Simulation summary

Compound & System & Theory & Remark & Standard Gibbs free energy change at 25 °C [kJ mol⁻¹] \\
\hline
the aqueous conversion of [Ta(C2O4)(OH)4]⁻ (octahedral, singlet, ligand bound by 2 carboxyl O) to [TaO(C2O4)(OH)2(H2O)]⁻ (octahedral, singlet, ligand bound by 2 carboxyl O) & balanced by liquid water; ligand, in any protonation state: oxalate & ωB97M-V/SMD//B3LYP-D4 with 12 explicit outer waters and a learned potential's vibrations & not checked against measurements; unsure by about 10 kJ/mol & 5.0 \\